Simulation summary

Compound; Symmetry; System; Method; Remark; Result
3C-GaP; -; Mo-for-Ga substitution, -1 charge state, 1 × 10²⁰ defects per cm³, excluding phonon scattering by free carriers; PBEsol (partly with r2SCAN force constants) + T-matrix and Boltzmann transport; "the same calculation in r2SCAN missed its lab check on dopants that give free carriers; the defect's scattering is probably a little low; from a small supercell, whose images affect the defect strongly"; "average phonon-defect relaxation rate 1/τ at 0.5 THz, force-constant change only 0.0025 ns⁻¹; average phonon-defect relaxation rate 1/τ at 1 THz, force-constant change only 0.041 ns⁻¹; average phonon-defect relaxation rate 1/τ at 1.5 THz, force-constant change only 0.33 ns⁻¹; average phonon-defect relaxation rate 1/τ at 2 THz, force-constant change only 3.7 ns⁻¹; average phonon-defect relaxation rate 1/τ at 3 THz, force-constant change only 33 ns⁻¹"
a-In-Ga-O (cation ratio In:Ga = 1:1); -; "metal with a share of the trapped electrons at interstitial H (charge -1; with two electrons trapped on metals)"; HSE06 ΔSCF on r2SCAN geometries; "not checked against measurements; a learned potential made the glass; some sites may ionize in a larger cell; most sites include a lasting rearrangement of the glass; most sites are probably less stable than at charge +1"; 1σ of the Ga 2p CLS (N = 6 sites with Ga as that atom) 0.37 eV
P63mc ZnO containing 1.2×10²¹ cm⁻³ of H_O substitutional defects (2.78% of O sites); -; periodic dopant array, charge state q = 0, cell fixed to the undoped r2SCAN lattice, local symmetry 3m, no SOC; HSE06 on r2SCAN geometries; "not checked against measurements; another form is close in energy, and other methods may prefer it"; "host-core-aligned shift of the valence band maximum (VBM) with doping -0.043 eV; Bloch character retained by the valence band edge 89 %; H-projected weight of the valence-band edge 0.0 %; CBM shift upon doping, with host-core alignment 0.069 eV; CBM spectral weight 95 %; H contribution to the conduction band minimum 2.2 %"
alpha-GaN; -; Fe interstitial, charge +1, spin 3/2, about C3v symmetry, nucleus: N with 4 Ga at 1.95 to 2.00 Å, 2.47 Å from the atom with the most spin, mean of 3 alike; DD-PBE0 on HSE06 geometries; -; "isotropic hyperfine parameter A_iso of ¹⁴N 5.55 MHz; ¹⁴N anisotropic hyperfine constant b (A∥ = a + 2b) 0.79 MHz; e²Qq/h (¹⁴N) -0.34 MHz; N↑ − N↓ in the atom's Voronoi cell 0.030 electrons"
amorphous indium gallium zinc oxide with an atomic ratio of In:Ga:Zn = 3:1:1; -; O atom (neighbours Ga at 1.90 Å (which has 5 O), Zn at 1.91 Å (4 O), Zn at 2.12 Å (5 O), In at 2.16 Å (6 O)), defect-free, melt-quenched sample 1, broadened by 1 eV, energy scale aligned to the experimental peak of ZnO; r2SCAN with half a core hole; "such values missed their lab check; a learned potential made the glass"; "leading-edge position of the O K-edge XAS at σ_abs = 0.25 Mb 532.46 eV; center of mass of the O K-edge XAS spectrum between 528 and 548 eV 538.74 eV; O K-edge XANES peak energy (peak 1 of 2) 537.2 eV; O K-edge XAS peak position (peak 2 of 2) 539.6 eV"
bare Ru(0001); -; "reaction HfCp(NMe2)3 → C11H22HfN3* + H* (by C-H scission; HfCp(NMe2)3 = (cyclopentadienyl)tris(dimethylamido)hafnium) at a full inhibitor layer of 2,2,6,6-tetramethyl-3,5-heptanedione (enol) (bound by Hthd → C11H19O2* + ½ H2; 1.9 per nm²), 1.57 nm² cell"; optB88-vdW//r2SCAN+rVV10; not checked against measurements; "TS energy relative to separated reactants 1.45 eV; activation barrier relative to the adsorbed state 2.33 eV; change in transition-state energy due to the inhibitor (inhibited − uninhibited, most favorable site on each) 3.62 eV"
α-cristobalite SiO2(101) slab terminated by 2.4 Me3SiO and 2.4 OH groups per nm² of surface; -; "surface C atom (bonded to 3 H, and to C of the adsorbate; 1.8 Å below the adsorbate-free surface's top heavy atom) beside reacted acetone (turned into C4H9O (with CH3 from the slab, on Si)), areal coverage of 0.61 per square nanometer"; r2SCAN+rVV10; "one of several forms of this termination; other products may be lower"; "C–H bond length 1.09 angstrom; C–C_ads bond length 1.52 angstrom"
Sn2Ru; I4/mcm; after r2SCAN structural relaxation; HSE06; -; "resistivity–mean free path product for transport along a, constant-λ approximation 10.2 ×10⁻¹⁶ Ω m²; ρ₀λ product along c (constant mean free path approximation) 13.3 ×10⁻¹⁶ Ω m²; ρλ (constant λ, from direction-averaged σ) 11.0 ×10⁻¹⁶ Ω m²"
a 4-atom Cu cluster on β-Si3N4(0001) with 6.0 Si-H and 6.0 NH per nm²; -; lowest flat-lying form; r2SCAN+rVV10; the flat form isn't level; "minimum intra-cluster Cu-Cu bond length 2.27 angstrom; closest contact with a surface H atom 1.70 angstrom; overall charge state of the cluster from Bader charge analysis 0.04 e; cluster net spin magnetic moment from Hirshfeld analysis 0.0 μB; cluster adhesion energy referenced to the unrelaxed gas-phase cluster in its supported shape (positive means bound) 1.88 eV"
orthorhombic perovskite ZrPbO3; Pbam; Sn-for-Pb substitution, lattice site 4g, 4 bonds to O averaging 2.50 Å; DD-RSH-CAM; "a charge may not be stable; the carriers may be the host's own"; lowest stable defect charge state -2 e
MnP-type MoAs; Pnma; r²SCAN geometry, b < a < c setting; HSE06; -; G/A (ballistic) across (111) 0.370 ×10¹⁵ S/m²
4H-SiC; P63mc; Re-for-Si substitution, Wyckoff 2b site, 4-fold coordinated by C, mean neighbour distance 1.89 Å; DD-RSH-CAM; a charge may not be stable; highest thermodynamically stable charge state 2 e
the gas-phase dissociation NH2Cl → NHCl + H; -; -; B2GP-PLYP-D3(BJ)//ωB97X-D3(BJ); not checked against measurements; BDE at 0 K 3.80 eV
OH-terminated amorphous HfO2 (6.7 OH nm⁻²); -; "reaction [I]* + HfCl4 → Cl* + [I]HfCl3 at a full inhibitor layer of iodoethane (bound by EtI → C2H5* + I*; 1.7 per nm²), 1.19 nm² supercell, gas pressure 10 Pa"; transition-state theory on r2SCAN+rVV10; "not checked against measurements; no saddle was found; one patch of a glass that a learned potential made; the adsorbed product is only the whole precursor, with a bridging ligand; the products lie above the transition state; with estimated vibrations"; "log10 of the site-normalised net rate (s⁻¹) at 150 °C, parallel reactions not considered -16.6; log10 of the site-normalised net rate (s⁻¹) at 250 °C, parallel reactions not considered -9.8; log10 of the site-normalised net rate (s⁻¹) at 350 °C, parallel reactions not considered -5.6"
near-interface oxygen vacancy in a-SiO2/a-InGaZnO4; -; 1.2 Å into the amorphous InGaZnO4 from interface 2, total charge +2, reaction: H in the O vacancy + H on a nearby anion → the vacancy + H2; r2SCAN + transition-state theory with a kT/h prefactor; "one path at one site in one model; the bonds that change differ from those named; may include a change elsewhere in the stack; the reactants have a lower arrangement; not checked against measurements"; "lg(kf/s⁻¹), ZPE-corrected, at 125 °C 4.3; lg(kf/s⁻¹), ZPE-corrected, at 400 °C 8.1"
AgCa; Cmcm; relaxed using the r2SCAN functional, a the shortest axis and b the longest; LAK + Boltzmann transport with a constant mean free path; "the same calculation in r2SCAN missed its lab check; a component's sign depends on the scattering that is assumed"; "ordinary RH (B ∥ a, B → 0, 295 K) 0.311 ×10⁻¹⁰ m³/C; ordinary low-field Hall coefficient RH for B ∥ b at 295 K (negative for electrons) -0.336 ×10⁻¹⁰ m³/C; low-field ordinary RH (295 K, H ∥ c) -1.09 ×10⁻¹⁰ m³/C; ordinary Hall effect (OHE) coefficient averaged over orientations at 295 K (weak field, negative for electrons) -0.371 ×10⁻¹⁰ m³/C"
2H-WS2; P63/mmc; F on S's site; HSE06; this method missed its lab check; "highest thermodynamically stable charge state 1 e; lowest stable defect charge state -1 e"
gaseous B(NH3); -; name: ammineboron; B2GP-PLYP-D3(BJ)//ωB97X-D3(BJ); "not checked against measurements; the neutral has a lower form"; "VIE 5.99 eV; adiabatic ionisation potential (AIP) 5.91 eV; adiabatic electron affinity (anion is a weakly bound complex of fragments) 3.70 eV"
α-Al2O3(0001) following HBr adsorption on the bare surface to θ = 10.2 nm⁻²; -; 1.37 nm^2 surface supercell; r2SCAN+rVV10; a rebuilt layer, which a real surface needn't reach; "q_H from Bader charge analysis, averaged over added H with 1 O in the first coordination shell 0.62 e; mean H-O bond length for added H bonded to 1 O 0.997 angstrom"
decomposition of surface-bound Mo(PF)F to surface-bound Mo(PF) and fluorine adatom on Mo(110); -; -; harmonic transition-state theory on rev-vdW-DF2; this method missed its lab check on barriers; "log10 of the forward rate constant in s⁻¹ at 200 °C 6.6; log10 of the forward rate constant in s⁻¹ at 300 °C 7.7; log10 of the forward rate constant in s⁻¹ at 400 °C 8.5; lg(k_rev/s⁻¹) at 300 °C, site-normalised, unit coverages 10.2"
peroxo species hosting self-trapped holes (charge state +2) in amorphous In-Ga-Zn-O (cation composition 1:3:2); -; Fermi level at the conduction band minimum, against the perfect film; r²SCAN; "a learned potential made the glass; not checked against measurements, and a related check on crystals missed"; standard deviation over sites at the top of the valence band of the formation energy (charge +2) 0.30 eV
AlNi; Pm-3m; free-standing (100) slab, 1.29 nm thick,, 9 atomic layers, Al-terminated on both sides, ordered H adlayer of 6.1 atoms/nm² on the top surface, T = 300 K, transport along [010]; RPBE on rescaled r2SCAN geometries; not checked against measurements; "width-normalized ballistic conductance 14.1 G₀/nm; G_ballistic/A 0.830 ×10¹⁵ S/m²; ballistic conductance per unit area normalised by its bulk value 0.860; conductivity normalised by its bulk value at the same constant τ 0.776; ballistic conductance normalised by that of the bare film for the same transport direction 0.869"
Al(CH3CH(CH2)CH3)2(Me-AMD) adsorbed on the Al/Sc-terminated Al3Sc(111) surface; -; Me-amd: N,N'-dimethylacetamidinate; detailed balance with unit sticking on rev-vdW-DF2; this method missed its lab check on binding energies; "common logarithm of the desorption rate coefficient k_des in s⁻¹ at 200 °C 4.9; common logarithm of the desorption rate coefficient k_des in s⁻¹ at 300 °C 7.7; common logarithm of the desorption rate coefficient k_des in s⁻¹ at 400 °C 9.6"
amorphous indium gallium zinc oxide with an atomic ratio of In:Ga:Zn = 10:1:1; -; "H atom (of a hydroxyl; nearest O at 1.003 and 1.62 Å; its O has Zn at 2.13 Å (which has 5 O), In at 2.20 Å (6 O), In at 2.28 Å (5 O)) at interstitial H (charge +1; as a hydroxyl; nearest metals Zn at 2.4 Å, In at 2.6 Å, Ga at 2.6 Å, In at 2.7 Å and In at 2.8 Å)"; HSE06 on r2SCAN geometries; "such values missed their lab check, which had only other elements; a learned potential made the glass"; "NQCC C_Q for ²H 0.184 MHz; EFG asymmetry parameter η 0.04"